## the gas-phase reaction GeMe3(NC4H8) → GeMe3 + NC4H8, NC4H8: pyrrolidino
ωB97M(2)//PBE0-D3(BJ) results
remark: not checked against measurements
bond dissociation enthalpy at 298 K: 322.4 kJ mol⁻¹

## gas-phase reaction GaMe2(OSiH3) → GaMe2 + OSiH3
CCSD(T)//PBE0-D3(BJ) results
remark: not checked against measurements
bond dissociation enthalpy at 298 K: 489.4 kJ mol⁻¹

## gas-phase reaction AlEt3(OMe2) → AlEt3 + Me2O
r2SCAN-D4//PBE0-D3(BJ) results
remark: this method missed its lab check
bond dissociation enthalpy at 298 K: 83.3 kJ mol⁻¹

## gas-phase reaction GeMe3(OPh) → GeMe3 + OPh
CCSD(T)//PBE0-D3(BJ) results
remark: not checked against measurements
bond dissociation enthalpy at 298 K: 336.3 kJ mol⁻¹